Relaxed structures from a DFT study of these cases:
- an O vacancy with added 2 H near the interface of SiO2 on Si(001) (model 2)
- an O vacancy near the interface of SiO2 on Si(001) (model 2)

They can include metastable forms and reference structures, such as a clean host or a free molecule. Learned potentials proposed many of the starting structures, and made any amorphous part.

A periodic cell (H8O83Si167), relaxed in HSE06:
258
Lattice="12.1738 0 0 0 12.1738 0 0.0833 -0.0539 29.9199" pbc="T T T"
H 12.1 8.135 0.089
Si 9.083 6.954 0.316
Si 7.061 10.734 0.552
Si 4.101 5.232 0.701
O 7.847 7.921 0.733
Si 0.945 0.392 0.848
O 8.607 5.571 1.001
Si 10.065 3.004 1.131
O 3.845 6.774 1.102
H 3.509 1.212 1.188
Si 0.026 4.096 1.233
Si 11.174 7.749 1.165
O 2.054 11.414 1.183
Si 4.896 1.736 1.26
Si 10.933 11.627 1.312
O 2.978 9.084 1.921
Si 7.311 8.85 1.986
Si 6.159 0.036 2.225
Si 1.134 2.331 2.31
Si 8.744 4.574 2.288
Si 4.744 3.743 2.395
Si 3.535 7.638 2.449
Si 9.928 1.139 2.509
Si 12.062 6.048 2.507
Si 11.006 9.649 2.523
Si 2.52 10.551 2.487
Si 5.584 7.997 3.532
Si 6.739 4.256 3.565
Si 4.366 11.482 3.63
Si 7.931 0.651 3.653
Si 2.956 2.995 3.694
Si 1.797 6.665 3.74
Si 9.032 9.186 3.654
Si 11.653 1.809 3.892
Si 10.281 5.446 3.861
Si 0.648 10.218 3.868
Si 6.127 6.117 4.911
Si 3.678 1.151 4.983
Si 7.305 2.462 5.01
Si 4.935 9.704 5.038
Si 8.489 10.991 5.04
Si 2.392 4.822 5.071
Si 9.635 7.343 5.066
Si 0.049 12.104 5.149
Si 10.974 3.641 5.184
Si 1.22 8.418 5.197
Si 4.289 5.468 6.319
Si 1.896 0.558 6.428
Si 5.48 1.818 6.36
Si 9.107 3.022 6.439
Si 7.85 6.694 6.416
Si 11.494 7.88 6.449
Si 3.101 9.085 6.421
Si 6.7 10.352 6.418
Si 10.333 11.535 6.415
Si 0.617 4.261 6.503
Si 6.086 0.003 7.744
Si 4.876 3.649 7.721
Si 9.731 1.184 7.77
Si 1.248 2.389 7.78
Si 8.491 4.863 7.769
Si 12.134 6.081 7.825
Si 3.674 7.259 7.751
Si 7.27 8.521 7.772
Si 10.928 9.722 7.787
Si 2.475 10.912 7.78
Si 7.91 0.576 9.11
Si 11.577 1.77 9.117
Si 3.062 3.031 9.118
Si 6.678 4.24 9.126
Si 1.824 6.709 9.121
Si 5.455 7.907 9.131
Si 9.096 9.113 9.123
Si 0.611 10.326 9.113
Si 4.283 11.564 9.12
Si 10.307 5.453 9.154
Si 3.658 1.195 10.486
Si 7.275 2.38 10.459
Si 10.931 3.59 10.455
Si 2.43 4.869 10.451
Si 6.084 6.09 10.471
Si 9.709 7.309 10.482
Si 1.212 8.528 10.5
Si 4.856 9.747 10.482
Si 8.51 10.937 10.482
Si 12.182 12.125 10.503
Si 9.104 2.952 11.799
Si 0.586 4.244 11.771
Si 4.256 5.479 11.808
Si 7.893 6.723 11.84
Si 11.526 7.934 11.836
Si 6.677 10.362 11.826
Si 1.847 0.557 11.858
Si 5.471 1.785 11.857
Si 3.03 9.181 11.853
Si 10.347 11.494 11.853
Si 1.235 2.434 13.11
Si 8.479 4.815 13.07
Si 12.096 6.062 13.104
Si 3.664 7.332 13.127
Si 9.694 1.125 13.186
Si 4.885 3.652 13.157
Si 7.329 8.595 13.197
Si 6.01 12.117 13.244
Si 10.958 9.714 13.302
Si 2.412 10.938 13.328
Si 1.765 6.739 14.348
Si 11.586 1.782 14.41
Si 10.248 5.416 14.437
Si 3.059 3.035 14.47
Si 6.721 4.259 14.504
Si 5.495 7.963 14.488
Si 7.851 0.504 14.564
Si 9.111 9.155 14.675
Si 0.579 10.338 14.735
Si 4.24 11.502 14.73
Si 2.509 4.981 15.645
Si 10.952 3.582 15.729
Si 7.373 2.423 15.813
Si 6.328 6.202 15.779
Si 9.372 7.103 15.837
Si 3.634 1.286 15.938
Si 1.113 8.341 15.943
Si 12.137 0.135 15.973
Si 4.828 9.573 16.089
Si 8.464 10.973 16.118
O 7.841 6.649 16.398
Si 0.58 4.478 16.902
Si 4.185 6.047 16.965
Si 9.338 2.56 17.114
Si 11.441 7.278 17.11
Si 10.091 0.244 17.189
Si 5.534 1.996 17.163
Si 3.162 8.228 17.242
Si 1.757 0.917 17.318
O 12.084 5.841 17.546
Si 6.713 9.992 17.508
O 5.293 3.367 18.004
O 5.972 0.882 18.25
H 2.135 11.963 18.204
Si 1.419 3.013 18.477
O 11.268 8.031 18.529
O 9.131 3.309 18.573
Si 4.227 4.415 18.622
O 2.902 8.532 18.84
O 2.869 3.595 18.957
Si 5.999 11.636 19.001
O 9.931 10.16 19.172
Si 7.216 8.43 19.308
O 6.165 7.176 19.392
O 8.765 7.886 19.423
Si 10.493 11.661 19.356
Si 10.2 8.629 19.557
O 4.522 11.38 19.622
O 0.461 3.005 19.784
O 12.061 11.721 19.811
O 4.803 4.974 20.02
Si 8.877 3.23 20.17
O 7.063 11.722 20.223
Si 2.853 8.351 20.448
O 7.88 2.008 20.505
H 6.963 9.227 20.529
O 9.645 0.111 20.586
Si 5.3 6.411 20.551
O 2.32 0.087 20.772
O 8.172 4.558 20.764
O 10.284 2.969 20.919
O 3.999 7.304 20.923
O 1.372 7.902 20.918
Si 8.122 0.489 20.99
O 10.912 8.609 20.996
Si 3.617 11.292 20.952
Si 0.74 -0.018 21.13
O 3.148 9.767 21.149
Si 11.862 2.808 21.179
O 0.13 1.352 21.719
O 6.247 6.067 21.815
Si 12.159 7.914 21.757
O 11.683 6.392 21.961
Si 7.389 4.949 22.145
O 4.503 11.698 22.229
O 0.089 3.863 22.317
O 0.646 11.028 22.252
H 7.961 0.335 22.437
O 6.763 3.588 22.794
Si 12.045 5.273 23.049
H 8.329 5.555 23.089
O 0.143 8.69 23.177
O 5.186 1.576 23.616
Si 0.121 10.267 23.553
Si 4.702 0.043 23.738
O 1.255 5.721 23.732
O 10.803 10.816 23.849
Si 6.262 2.696 24.043
O 10.909 5.257 24.19
O 5.815 11.381 24.542
O 3.291 12.038 24.515
O 7.492 1.925 24.77
O 1.108 10.555 24.804
O 8.29 10.627 24.761
O 9.777 3.133 25.013
O 3.439 5.419 24.96
O 5.908 6.281 25.027
O 6.427 8.866 24.96
O 5.506 3.688 25.063
Si 9.795 11.08 25.079
Si 1.851 5.398 25.18
Si 6.805 10.394 25.322
O 9.709 0.5 25.378
Si 10.333 4.565 25.527
Si 4.905 5.104 25.496
Si 2.502 11.023 25.49
Si 8.907 1.894 25.551
O 1.382 3.892 25.588
O 3.417 9.734 25.84
Si 6.18 7.605 25.915
O 9.206 5.534 26.168
O 1.349 6.549 26.215
O 10.353 10.111 26.243
H 11.331 4.381 26.574
O 0.59 1.546 26.824
Si 1.557 2.871 26.84
O 3.05 2.28 26.897
O 7.458 7.348 26.867
O 4.892 7.863 26.852
O 6.72 10.58 26.948
O 2.213 11.697 26.924
O 8.653 2.166 27.122
O 4.801 5.098 27.111
H 3.824 2.73 27.242
Si 3.805 8.984 27.23
Si 8.327 6.094 27.391
O 12.092 8.485 27.501
Si 1.164 7.412 27.579
Si 11.189 9.85 27.588
Si 0.972 0.206 27.687
O 12.047 11.204 27.826
O 7.351 4.885 27.86
O 2.497 8.291 27.868
O 5.555 2.915 28.141
O 1.143 3.739 28.124
Si 5.826 4.515 28.203
O 5.531 0.279 28.293
O 4.507 10.002 28.287
Si 5.891 10.86 28.342
O 9.336 0.131 28.563
Si 8.862 1.673 28.628
O 9.22 6.62 28.632
O 0.988 6.303 28.76
O 10.082 9.773 28.791
Si 5.883 1.642 29.099
O 1.282 0.708 29.198
Si 1.324 4.794 29.311
O 7.468 1.717 29.438
O 9.856 2.648 29.445
O 5.476 5.137 29.638
Si 9.446 11.057 29.626
O 2.881 4.688 29.792
